DFT results

- ordered Cd0.5Mg0.5Cl2 in C2/m, #12: PBE+D3(BJ) heat of formation -1.60 eV/atom
- HfNb7N8 in Cmmm, #65: WC calculated energy gap 0.00 eV
- GaAl2P3 in Cmc21, #36, Cmc21 order with 56% unlike pairs: MACE-MPA-0 (machine-learned potential) E − E(Cm ordering) 1.577 meV atom⁻¹
- RbHgF3 in Pm-3m, +1% biaxial strain in the (001) plane: PBE ΔE vs. the undeformed cell 0.700 meV atom⁻¹, mean in-plane stress (negative in compression) 0.876 GPa
- CsSnI3 in P4/mbm: PBE0@PBE calculated Eg^dir 1.739 eV
- TiTaGeSi3 in C222, -4.5% biaxial strain in the (010) plane: r²SCAN+rVV10 DOS near EF (about ±0.4 eV) 0.279 states/eV per atom, ΔE vs. the undeformed cell 102.2 meV atom⁻¹, mean in-plane stress (negative in compression) -26.78 GPa
- Pb3Ti2SnO9 in P4mm, -2.4% biaxial strain in the (001) plane, other dimensions held: HSE06 calculated energy gap 2.81 eV
- InBr (indium(I) bromide), 2D form: PBEsol EA 2.76 eV